PET-OMAD-S (machine-learned potential) predicts that In2Ga5PBi6 [R3m] has an elastic stiffness c44 of 15.48 GPa, a Hill-averaged Poisson ratio of 0.327, a polycrystalline longitudinal sound velocity of 2.961 km/s, a polycrystalline transverse sound velocity of 1.502 km/s and an elastic-constant Debye temperature TD of 158.5 K.